{"compound": "amorphous SiO2 bearing 4.1 OH groups per square nanometer", "system": "Si atom (in C4H11OSi; bonded to O and 2 C, and to O of the surface) of the adsorbed product of the step O-H* + SiMe3(OEt) → O-SiMe2(OEt)* + CH4, 0.69 nm⁻² coverage", "method": "PBEsol ΔSCF on r2SCAN+rVV10 geometries", "remark": "its lab check passed, but had no case like this; one small patch, and a learned potential made the glass; the surface is metastable, as it has a lower form; the product may have lower forms", "EB(Si 2p3/2) (adsorbate-free surface E_vac = 0, calibrated to one experimental line) [eV]": 107.17, "Si 2p3/2 core-level shift with respect to the substrate line [eV]": -1.42}
{"compound": "bare Si(100) in the p(2×2) buckled-dimer reconstruction", "system": "surface Si atom (bonded to 3 Si, and to C of the adsorbate; 0.2 Å below the adsorbate-free surface's top heavy atom) beside reacted ZnMe2 (split into CH3Zn (on Si) and CH3 (on Si)), 0.85 nm⁻² coverage", "method": "PBEsol ΔSCF on r2SCAN+rVV10 geometries", "remark": "its lab check passed, but had no case like this; other products may be lower", "EB(Si 2p3/2) (adsorbate-free surface E_vac = 0, calibrated to one experimental line) [eV]": 104.69, "Si 2p3/2 core-level shift with respect to the substrate line [eV]": 0.35}
{"compound": "pristine (010) facet of Pnma NiSi (smallest lattice constant b)", "system": "surface Si atom (bonded to 4 Ni and Si, and to P of the adsorbate; 0.1 Å above the adsorbate-free surface's top heavy atom; one of 2 alike) beside reacted PCl3 (split into Cl2P (on Ni and Si) and Cl (on Si)), 0.89 nm⁻² coverage", "method": "RPBE ΔSCF on r2SCAN+rVV10 geometries", "remark": "its lab check passed, but had no case like this; the thin slab distorts; the surface is metastable, as it has a lower form; other products may be lower", "EB(Si 2p3/2) (EF = 0, calibrated to one experimental line) [eV]": 99.55, "Si 2p3/2 core-level shift with respect to the substrate line [eV]": -0.13}
{"compound": "amorphous Al2O3 bearing 7.2 OH groups per square nanometer", "system": "Si atom (in C3H7Cl2Si; bonded to C and 2 Cl, and to O of the surface) of reacted Si(nPr)Cl3 (split into C3H7Cl2Si (on O) and Cl (with no bond to the surface)), 0.90 nm⁻² coverage", "method": "HSE06 ΔSCF on r2SCAN+rVV10 geometries", "remark": "its lab check passed, but had no case like this; one small patch, and a learned potential made the glass; the surface is metastable, as it has a lower form; other products may be lower", "EB(Si 2p3/2) (adsorbate-free surface E_vac = 0, calibrated to one experimental line) [eV]": 108.10}
{"compound": "bare Ru(0001)", "system": "Si atom (in C3H7Cl2Si; bonded to C and 2 Cl, and to Ru of the surface) of reacted Si(nPr)Cl3 (split into C3H7Cl2Si (on Ru) and Cl (on Ru)), coverage 0.99 per nm²", "method": "PBEsol ΔSCF on r2SCAN+rVV10 geometries", "remark": "its lab check passed, but had no case like this; other products may be lower", "EB(Si 2p3/2) (EF = 0, calibrated to one experimental line) [eV]": 100.79}
{"compound": "β-Si3N4(0001) with 6.0 NH2 and 6.0 NH per nm²", "system": "Si atom (in C3H9Si; bonded to 3 C, and to N of the surface) of the adsorbed product of the step N-H* + SiMe3Cl → N-SiMe3* + HCl, coverage 0.67 per nm²", "method": "HSE06 ΔSCF on r2SCAN+rVV10 geometries", "remark": "its lab check passed, but had no case like this; the product may have lower forms", "EB(Si 2p3/2) (adsorbate-free surface E_vac = 0, calibrated to one experimental line) [eV]": 104.61, "Si 2p3/2 core-level shift with respect to the substrate line [eV]": -0.07}
{"compound": "pristine CoSi2(111) terminated by a complete Si–Co–Si triple layer", "system": "surface Si atom (bonded to 3 Co and Si, and to S of the adsorbate; 0.1 Å above the adsorbate-free surface's top heavy atom; one of 2 alike) beside reacted COS (split into CO (on Co) and S (on Co and Si)), 0.91 nm⁻² coverage", "method": "RPBE ΔSCF on r2SCAN+rVV10 geometries", "remark": "its lab check passed, but had no case like this; other products may be lower", "EB(Si 2p3/2) (EF = 0, calibrated to one experimental line) [eV]": 99.23, "Si 2p3/2 core-level shift with respect to the substrate line [eV]": -0.26}
{"compound": "bare C54-TiSi2(001)", "system": "surface Si atom (bonded to 4 Ti and Si, and to Hf of the adsorbate; level with the adsorbate-free surface's top heavy atom; one of 2 alike) beside intact adsorbed Hf(NMe2)4, coverage 0.64 per nm²", "method": "RPBE ΔSCF on r2SCAN+rVV10 geometries", "remark": "its lab check passed, but had no case like this; the thin slab distorts; the surface is metastable, as it has a lower form", "EB(Si 2p3/2) (EF = 0, calibrated to one experimental line) [eV]": 99.08, "Si 2p3/2 core-level shift with respect to the substrate line [eV]": 0.00}